PBEsol gives Ni3Sn2Sb2(001) (C2/m) (film thickness 10.2 Å) an average nearest-neighbour interatomic distance of 2.543 angstrom, a film thickness measured between the outermost atomic centers of 8.330 angstrom and a minimum atomic pair distance r_min of 2.449 angstrom.